{"formula": "NaAlSi", "sg": "No. 187", "xc": "PET-MAD-S 1.6 (machine-learned potential)", "lowest q = 0 optical phonon frequency ν_opt (minus sign if imaginary) [cm^-1]": 136.2}